First-principles data

## Ni on the Ti sublattice at the (113) twin in C54 TiSi2, areal solute density 1.4 atoms/nm², lattice parameters ordered a < b < c
GGA-PBEsol results
remark: not checked against measurements
energy of segregation from the same kind of site in bulk TiSi2 to the most stable site (negative if bound): -1.80 eV